Simulation summary

| formula | space group | case | functional | remark | result |
|---|---|---|---|---|---|
| Pd7Sn3 | C2/m, monoclinic | +1% (001) biaxial strain | HSE03 | - | electronic density of states near the Fermi level (within about 0.2 eV) 0.352 states/eV per atom; E_strain 2.153 meV per atom; average in-plane stress (σ_xx + σ_yy)/2 (tensile > 0) 2.007 GPa |
| Au3BiO6 | Cmmm, orthorhombic | lattice fixed to that of Cu3BiO6 | r²SCAN | - | electronic density of states near the Fermi level (within about 0.2 eV) 0.405 states/eV per atom |
| Ti2Pt6B | Fm-3m, cubic | - | LDA | - | electronic density of states near the Fermi level (within about 0.2 eV) 1.571 states/eV per atom; DOS spin polarization near E_F 37.48 %; largest local magnetic moment (spin contribution) 0.732 μ_B |
| Ni2Ag2In5Bi | P3m1, trigonal | +1.5% (0001) biaxial strain | HSE06 | doubtful | electronic density of states near the Fermi level (within about 0.2 eV) 0.329 states/eV per atom |
| MnPdN2 | I-42d | -1.2% uniaxial strain along [100] | PBEsol | - | electronic density of states near the Fermi level (within about 0.2 eV) 0.724 states/eV per atom; E_strain 0.149 meV per atom; uniaxial stress σ (positive in tension) -0.708 GPa |
| MnRhCoSi | F-43m, cubic | -1% (001) biaxial strain | r²SCAN | - | electronic density of states near the Fermi level (within about 0.2 eV) 0.236 states/eV per atom; mean carrier speed at the Fermi energy 6.753 10⁵ m/s; DOS spin polarization near E_F 94.55 %; largest local magnetic moment (spin contribution) 3.522 μ_B; μ_orb of the most magnetic element 0.016 μ_B; E_strain 2.270 meV per atom |
| A15 V3Sn | Pm-3n | -1.5% biaxial strain in the (111) plane | r2SCAN+SOC | doubtful: the average over energy may be far from the value at the Fermi level itself, and can even change the other way | electronic density of states near the Fermi level (within about 0.2 eV) 1.350 states/eV per atom |
| SrCaAu2Ga2 | P-3m1, trigonal | -3% [0001] uniaxial strain, lateral dimensions fixed | PBEsol | doubtful: the k-mesh, or the interpolation on it, may be too coarse | electronic density of states near the Fermi level (within about 0.2 eV) 0.536 states/eV per atom |
| RhLiZnGa | Pm, monoclinic | uniaxial strain ∥ [001]: +2.25% | PBEsol | - | electronic density of states near the Fermi level (within about 0.2 eV) 0.283 states/eV per atom; E_strain 2.651 meV per atom; uniaxial stress σ (positive in tension) 2.899 GPa |
| BaBiF6 | R-3m, rhombohedral | at 8 GPa | r2SCAN+rVV10 | - | electronic density of states near the Fermi level (within about 0.2 eV) 0.388 states/eV per atom |
| Li2RhGa | F-43m, cubic | - | GW (G0W0 from PBEsol) | - | electronic density of states near the Fermi level (within about 0.2 eV) 0.339 states/eV per atom; mean carrier speed at the Fermi energy 7.568 10⁵ m/s |
| Ti4NbMo5 | P4/mmm, tetragonal | - | r2SCAN-L | - | electronic density of states near the Fermi level (within about 0.2 eV) 1.538 states/eV per atom |